Computed values

formula  system  functional  remark  average Si nearest-neighbor distance [angstrom]  shortest nearest-neighbour bond length at the silicon atom [angstrom]  longest first-neighbour distance around the silicon atom [angstrom]  Si displacement from the substitutional site [angstrom]  spin magnetic moment per dopant atom [μB]  mean NN distance d_NN of the replaced atom (undoped host) [angstrom]
cubic BN (F-43m) with Si on 3.12% of the N sites (2.7×10²¹ cm⁻³)  periodic array of neutral dopants, at the undoped r2SCAN lattice, site symmetry 3m  r2SCAN  not checked against measurements; another form is close in energy, and other methods may prefer it  1.810  1.785  1.884  0.04  1  1.563